Calculated properties

lithium osmium tungsten oxide (LiOsWO6) [P312, #149]
functional: DFT (r2SCAN)
ρ_calc: 8.62 g cm⁻³
cohesive energy per atom: 5.70 eV atom⁻¹